- Ti4GeSi7 (I212121): r2SCAN average vacancy-set energy 2.31 eV